At the transition-state theory on ωB97M-V//r2SCAN+rVV10 level, the reaction O-[C6H15Si]* + MoO2Cl2 → O-MoOCl2(O[C6H15Si])* at a full inhibitor layer of butyl(dimethylamino)dimethylsilane (bound by SiMe2(nBu)(NMe2) + H* → SiC6H15* + C2H7N; 2.1 per nm²) on amorphous SiO<sub>2</sub> surface with an OH density of 4.1 nm⁻² (10 Pa gas pressure, 1.45 nm² cell) (remark: not checked against measurements; one patch of a glass that a learned potential made; the slab has a lower form; with estimated vibrations) shows a log10 of the rate constant from the adsorbed state in s⁻¹ at 400 °C of -1.7.

According to r2SCAN+rVV10, the etch step *Hf + *NH2 + HF(g) → *Hf-F + NH3(g) (HF turning NH2 into NH3) on aminated m-HfO<sub>2</sub>(001) with 3.8 bridging NH<sub>2</sub> and 3.8 bridging OH per nm² (periodic surface cell, 1.06 nm² in area) (remark: not checked against measurements; the surface is metastable, as it has a lower form) has a ΔE<sub>ads</sub> before reaction (negative if bound) of -0.47 eV, an energy change of reaction, separated reactants to products after desorption of -0.30 eV, a lowest reaction energy found among the sites, separated reactants to separated products of -1.10 eV and an energy of reaction from the isolated reactants to the adsorbed products, without desorption of -1.54 eV.

According to r2SCAN-D4//ωB97X-D3(BJ), gaseous SF5 (name: sulfur pentafluoride) (remark: not checked against measurements) has a first vertical ionization energy of 11.47 eV, a vertical electron affinity of 2.06 eV and an anion vertical detachment energy of 4.86 eV.

At the transition-state theory on r2SCAN+rVV10 level, the etch step F2(g) → F (near the surface, with no covalent bond to it) + F (on its neighbour Si), with the surface's C-Si parted (the first reaction of F2 near the C-Si back bond of (*Si)3CF) on 4H-SiC(000-1), with one F on each top C atom (periodic surface cell, 0.98 nm² in area) (remark: this method missed its lab check on barriers; another bond may react more easily; on the hexagonally stacked one of this polytype's two terraces) shows a log10 of the rate per vacant site in s⁻¹ for barrier crossing from the gas phase, 1 Torr and 25 °C of -12.5, a log10 of the rate per vacant site in s⁻¹ for barrier crossing from the gas phase, 1 Torr and 250 °C of -6.1, a log10 of the rate per vacant site in s⁻¹ for barrier crossing from the gas phase, 1 Torr and 600 °C of -2.5 and a log10(k/s⁻¹) from the adsorbed state at 25 °C of -5.3.

According to ωB97M-V//ωB97X-D3(BJ), the gas-phase reaction Al(CH3CH(CH3)O)(CH3)2 + Si(O)(OSiH3)3 → Al(CH3CH(CH3)O)(CH2)(CH3) + Si(OH)(OSiH3)3 (second reactant: a molecular model of a non-bridging oxygen, which is an Si-O radical; surface modeled: silica) (remark: not checked against measurements; the pair has a much lower bound form, so the molecule may stay on the site instead) has a ΔH<sub>rxn</sub> at 298 K of -93.1 kJ/mol, a free enthalpy of reaction Δ<sub>r</sub>G at 100 °C and 1 bar of -89.0 kJ/mol, a free enthalpy of reaction Δ<sub>r</sub>G at 200 °C and 1 bar of -88.8 kJ/mol, a free enthalpy of reaction Δ<sub>r</sub>G at 300 °C and 1 bar of -88.9 kJ/mol and a free enthalpy of reaction Δ<sub>r</sub>G at 400 °C and 1 bar of -89.2 kJ/mol.

According to RPBE//r2SCAN+rVV10, the reaction AsH2* + H* → AsH* + H2(g) (elimination from an adsorbed fragment; the group's H leaves with the other site's H, and its As atom bonds to that site) at the two atoms of one dimer (Si-AsH2 and Si-H) on otherwise H-covered Si(001)-2×1 (2.36 nm² cell) (remark: not checked against measurements) has an overall reaction energy, products separated of 0.78 eV, a ΔE<sub>r</sub> to the adsorbed product state, prior to desorption of 0.83 eV and a desorption energy of the gas-phase product of -0.06 eV.

According to r2SCAN-D4/SMD//B3LYP-D4 with no outer waters, the aqueous conversion of [Cu(CH4N2S)(H2O)5]²⁺ (octahedral, doublet, ligand bound by 1 S) to [Cu(CH4N2S)(H2O)4]²⁺ (square pyramidal, doublet, ligand bound by 1 S) (balanced by liquid water; ligand, in any protonation state: thiourea) (remark: not checked against measurements; a structure keeps a stray imaginary mode) has a standard Gibbs energy difference (products − reactants) at 25 °C of -2.8 kJ/mol.

According to PBE0-D3(BJ), the gas-phase reaction Al(N(CH3)2)3 → AlH(N(CH3)2)2 + CH3NCH2 (remark: not checked against measurements) has an enthalpy of reaction at 298 K of 175.6 kJ/mol and an entropy change on reaction at a temperature of 298 K and a pressure of 1 bar of 185 J/(mol K).

At the HSE06 level, complex of one oxygen vacancy and 2 fluorine atoms near the a-Al<sub>2</sub>O<sub>3</sub>/a-InGaZnO<sub>4</sub> interface (5.1 Å deep in a-Al<sub>2</sub>O<sub>3</sub>, measured from interface 1) (remark: one site in one model; a nearby site is lower; a lower state of another sort isn't counted; a lower structure may be missing; not checked against measurements) shows a DFT reaction energy of passivation against F<sub>2</sub> molecules, E<sub>F</sub> at mid-gap in amorphous InGaZnO<sub>4</sub> (negative values exothermic) of -5.98 eV and a passivation energy by reaction with 2 HF molecules and release of H<sub>2</sub>, negative if exothermic, Fermi level at midgap of amorphous InGaZnO<sub>4</sub> of -0.17 eV.

At the PBEsol ΔSCF on r2SCAN+rVV10 geometries level, a surface O atom (bonded to H and 2 Al; donating an H bond to O; 2.5 Å below the adsorbate-free surface's top heavy atom) beside intact adsorbed WOCl4 on OH-terminated amorphous Al<sub>2</sub>O<sub>3</sub> (7.2 OH nm⁻²) (adsorbed at a surface density of 0.90 × 10¹⁴ per cm²) (remark: its lab check passed, but had no case like this; one small patch, and a learned potential made the glass; the surface is metastable, as it has a lower form; a bond of the surface opens) shows an O 1s core-electron binding energy (CEBE) from the adsorbate-free substrate's vacuum level on a scale anchored to one measured line of 537.68 eV and an O 1s binding energy shift relative to the substrate peak of 1.64 eV.

According to r²SCAN, an O atom (bonded to 1 In and 3 Zn; 2.91 Å from the defect) at an O vacancy holding one H (charge -1; as H on metal; the missing O was bonded to 4 Zn; nearest metals Zn at 1.5 Å, Zn at 1.7 Å, In at 2.1 Å, Zn at 2.7 Å and Zn at 3.3 Å) in amorphous 1:1:4 indium-gallium-zinc oxide (remark: such values missed their lab check; a learned potential made the glass; it may ionize in a larger cell; metals trap two of the electrons, and in HSE06 such forms are almost never as stable as charge +1; the sign means little, as η is near 1) has a NQCC C_Q for ¹⁷O of 2.82 MHz and an EFG asymmetry parameter η of 0.99.

According to r2SCAN+rVV10, initially clean a-InGaZnO<sub>4</sub> after O → 2 Cl exchange at 0.9 O sites per nm² (periodic surface cell, 1.16 nm² in area) (remark: one patch of a glass that a learned potential made) has a change in the vacuum level from the unmodified surface, with potentials aligned deep in the slab of 0.21 eV.

At the r²SCAN level, wurtzite ZnO with 33.3% Mg on the cation sublattice (film orientation (0001), -1% biaxial strain, Zn<sub>32</sub>Mg<sub>16</sub>O<sub>48</sub> simulation cell, one quasi-random structure) (remark: not checked against measurements) shows an ε<sub>⊥</sub>(0) relative to c at fixed strain of 7.22 and a static dielectric tensor component ε<sub>33</sub> at fixed strain of 8.06.

At the r2SCAN+rVV10 level, ZrO<sub>2</sub>:Al,Y (P21/c monoclinic), Al on 6.25% and Y on 6.25% of cation sites, compensating vacancies on 3.12% of O sites (cell and ions relaxed to zero stress, single Zr<sub>28</sub>Al<sub>2</sub>Y<sub>2</sub>O<sub>62</sub> SQS cell) shows a mean Z* of Al of 3.32 e, a mean Z* of Zr of 5.21 e, a mean Z* of Y of 3.93 e and a mean Z* of O of -2.59 e.

At the scalar-relativistic r2SCAN level, an isolated pair of neutral Co and Sb atoms (lowest electronic state found, the interaction energy over the bare nuclei's repulsion) (remark: not checked against measurements; r2SCAN's free Co atom has a configuration that isn't the lowest in CCSD(T)) shows a screening function φ(1.6 Å) of 0.000731, a screening function φ(1.8 Å) of 0.000178, a screening function φ(2 Å) of -8.93e-05 and a screening function φ(2.2 Å) of -0.000212.

At the rev-vdW-DF2 level, the reaction CH3NCH2* → CH2NCH2* + H* on Si-terminated tetragonal MoSi2(112) (remark: this method missed its lab check) shows a barrier height from the adsorbed reactant to the transition state of 0.70 eV and an energy of the activated complex relative to the reactant in the gas phase of -0.94 eV.

At the r2SCAN + Landauer transport level, Al segregated to the Σ3 (112)[1-10] coherent twin STGB in body-centred cubic Mo (occupying Mo lattice sites, 2.74 solutes per nm²) (remark: this method missed its lab check on pure metals' clean boundaries; the solute hardly binds there; the solute's site lies off the boundary plane; may not be converged) shows an increase in resistance-area product over the clean boundary of 0.218 fΩ m², an AR of 0.878 fΩ m², a R̄ of 51.3 % and a Landauer conductance per unit cross-sectional area of 0.5841 ×10¹⁵ S/m².

At the HSE06 (partly with r2SCAN force constants) + T-matrix and Boltzmann transport level, As at the Si position in beta-Si<sub>3</sub>N<sub>4</sub> (P6<sub>3</sub>/m) (net charge +1 per defect, number density 1 x 10^20/cm^3, scattering by free charge carriers excluded) (remark: the same calculation in r2SCAN missed its lab check on dopants that give free carriers; this method makes the pure crystal's conductivity far too high) shows an avg. phonon-defect scattering rate (ΔM only, f = 2 THz) of 0.41 ns⁻¹, an avg. phonon-defect scattering rate (ΔM only, f = 3 THz) of 3.3 ns⁻¹, an avg. phonon-defect scattering rate (ΔM only, f = 4 THz) of 10 ns⁻¹, an avg. phonon-defect scattering rate (ΔM only, f = 6 THz) of 94 ns⁻¹, an avg. phonon-defect scattering rate (ΔM only, f = 8 THz) of 78 ns⁻¹ and an avg. phonon-defect scattering rate (ΔM only, f = 12 THz) of 52 ns⁻¹.

According to LAK on r2SCAN geometries, an O vacancy (charge +1; the missing O was bonded to 2 Ga and 1 Zn; nearest metals Ga at 1.7 Å, Ga at 2.9 Å, Zn at 3.0 Å, Ga at 3.0 Å and Ga at 3.7 Å) in amorphous Ga-Zn-O with Ga:Zn = 1:1 (remark: not checked against measurements; a learned potential made the glass; this form is never the stable one in HSE06) has a root-mean-square width of the entire electron spin resonance spectrum arising from indium, gallium and hydrogen hyperfine interactions of 142.5 mT, a root-mean-square width of the entire electron spin resonance spectrum arising from indium, gallium and hydrogen hyperfine interactions (neglecting the nucleus that broadens it most) of 3.5 mT and a spin participation ratio (as a fraction of a cell of about 160 atoms) of 0.020.

At the r²SCAN level, Mg at the Ga position in wurtzite GaN (P6<sub>3</sub>mc) (defect charge of -1) (remark: such values missed their lab check, which had only other elements) shows an initial-state Ga 2p BE shift vs. the perfect crystal (avg. of 11 atoms, 3.2 Å from defect center) of -0.48 eV.

According to r²SCAN, D022 NbAl<sub>3</sub> (I4/mmm) (D0_22 structure) has a lattice constant a of 3.8345 Å and a cell length c of 8.5786 Å. Experimentally, NbAl3 (I4/mmm) has a = 3.844, c = 8.605 Å (D022).

According to HSE06, polar orthorhombic (Pca21) ZrO2 (stress-free) has an average clamped static dielectric constant of 24.8, a long-axis (a) static dielectric constant, strain-clamped of 21.0, a strain-clamped static dielectric constant ε<sub>bb</sub> of 26.8 and a static dielectric constant parallel to the polarization axis c at constant strain of 26.5.

According to ωB97M-V//ωB97X-D3(BJ), gaseous MoF2 (name: molybdenum difluoride) (remark: a ground state's spin is unsure) has a Mo 4d contribution to the orbital occupied by the extra electron at the optimized anion geometry of 82 %, a F 2p contribution to the orbital occupied by the extra electron at the optimized anion geometry of 15 % and an RMS radius of the excess-electron orbital in the relaxed anion of 1.2 Å.

According to PBEsol, P21/c Hf<sub>0.5</sub>Zr<sub>0.5</sub>O<sub>2</sub> with 6.25% of the cations replaced by Mg, charge-balanced by O vacancies at 3.12% site concentration (cell and ions relaxed to zero stress, single Hf<sub>15</sub>Zr<sub>15</sub>Mg<sub>2</sub>O<sub>62</sub> SQS cell) has an average clamped static dielectric constant of 18.5, a minimum principal value of the static relative permittivity tensor at fixed strain of 16.0, an intermediate principal static κ at fixed strain of 19.3 and a largest principal static dielectric constant at fixed strain of 20.3.

According to RPBE, Ti substituting for Ru at the metastable form of the coincidence interface of RuAl(110) with O-terminated α-quartz SiO2(0001) (one solute atom per 1.26 nm², with SiO<sub>2</sub> strained 1.1% and -1% to fit a 10:6 surface-cell match at 0° rotation) (remark: not checked against measurements; an idealized interface, with no sites tried inside the SiO2; the partner has distorted; the clean interface may be only metastable; the host has moments that may be an artifact; the interface was relaxed in a higher electronic state) has an E<sub>seg</sub> at the most stable segregation site, relative to a substitutional site in bulk RuAl (negative if bound) of -3.43 eV.

According to CCSD(T)//ωB97X-D3(BJ), the gas-phase dissociation IrF2 → IrF + F (remark: not checked against measurements) has a BDE at 0 K of 4.87 eV.

At the PBE0-D3(BJ)//ωB97X-D3(BJ) level, electron-impact dissociative attachment of CoHF gas forming CoH and F⁻ (remark: not checked against measurements) shows a thermodynamic threshold energy at 0 K of 1.71 eV.

At the rev-vdW-DF2 level, adsorbed cyclo[C(CHCH<sub>2</sub>)CHCHCHCH] on the Ru/Si-terminated CsCl-type RuSi(110) surface (remark: this method missed its lab check) shows an E<sub>form</sub> using CH<sub>4</sub> gas and H<sub>2</sub> gas as references of 6.94 eV.

According to PBE0-D3(BJ)//ωB97X-D3(BJ), the Ni⁻ + F channel of DEA to gaseous NiF (remark: not checked against measurements) has a thermodynamic threshold energy at 0 K of 3.14 eV.

According to ωB97M-V//ωB97X-D3(BJ), the gas-phase reaction WF6 + Si(NH2)4 → W(NH2)F5 + SiF(NH2)3 (second reactant: a molecular model of an amino group; surface modeled: silicon nitride) (remark: not checked against measurements) has a ΔH<sub>rxn</sub> at 298 K of -46.3 kJ/mol, a free enthalpy of reaction Δ<sub>r</sub>G at 100 °C and 1 bar of -59.8 kJ/mol, a free enthalpy of reaction Δ<sub>r</sub>G at 200 °C and 1 bar of -63.1 kJ/mol, a free enthalpy of reaction Δ<sub>r</sub>G at 300 °C and 1 bar of -66.3 kJ/mol and a free enthalpy of reaction Δ<sub>r</sub>G at 400 °C and 1 bar of -69.5 kJ/mol.

According to CCSD(T)//ωB97X-D3(BJ), MoS<sub>2</sub> → MoS + S (gas phase) (remark: not checked against measurements; some of this molecule's thresholds have a large triples correction) has a BDE at 0 K of 4.72 eV.

At the rev-vdW-DF2//r2SCAN+rVV10 level, HCl adsorbed on bare β-Ga2O3(010) (coverage 0.73 per nm², intact) (remark: not checked against measurements; the surface is metastable, as it has a lower form; at best metastable, as a reacted form is lower in r2SCAN+rVV10) shows an adsorption energy (negative if bound) of -0.29 eV.